{"formula": "galena (lead(II) sulfide)", "sg": "Fm-3m, #225", "xc": "TPSS", "remark": "doubtful: it includes the strain energy of another functional's geometry", "formation energy from the elements [eV/atom]": -0.57, "expt.": "formation enthalpy = -100.4 kJ/mol (298 K)"}
{"formula": "LaNd3Zr4O14", "sg": "R-3m, #166", "xc": "PBEsol", "formation energy from the elements [eV/atom]": -3.56}
{"formula": "WMoN", "sg": "R3m, #160", "xc": "r2SCAN", "remark": "doubtful: it includes the strain energy of another functional's geometry", "formation energy from the elements [eV/atom]": -0.24}
{"formula": "palladium diselenide", "sg": "Pa-3, #205", "xc": "r2SCAN", "remark": "doubtful: it includes the strain energy of another functional's geometry", "formation energy from the elements [eV/atom]": -0.28}
{"formula": "Hf2NbTi2C5", "sg": "R3m, #160", "xc": "PBE", "formation energy from the elements [eV/atom]": -0.87}
{"formula": "Nb5Se2S2", "sg": "C2/m, #12", "xc": "PET-OMat-S (machine-learned potential)", "formation energy from the elements [eV/atom]": -0.78}
{"formula": "AlInGa2O6", "sg": "R3, #146", "xc": "PBE", "formation energy from the elements [eV/atom]": -2.02}
{"formula": "Be2YN2Br", "sg": "P-6m2, #187", "xc": "PBEsol", "remark": "doubtful: it includes the strain energy of another functional's geometry", "formation energy from the elements [eV/atom]": -0.94}
{"formula": "TaW2Ru9", "sg": "P-3m1, #164", "xc": "PET-OMat-S (machine-learned potential)", "formation energy from the elements [eV/atom]": -0.08}
{"formula": "ordered CoAl0.75Ga0.25", "sg": "Im-3m, #229", "xc": "r2SCAN", "formation energy from the elements [eV/atom]": -0.45}
{"formula": "Sr3In", "sg": "Fm-3m, #225", "xc": "PBE+D3(BJ)+SOC", "remark": "doubtful: it includes the strain energy of another functional's geometry", "formation energy from the elements [eV/atom]": -0.16}
{"formula": "Ti6TaNbSi8", "sg": "Cmmm, #65", "xc": "PW91", "remark": "doubtful: it includes the strain energy of another functional's geometry", "formation energy from the elements [eV/atom]": -0.44}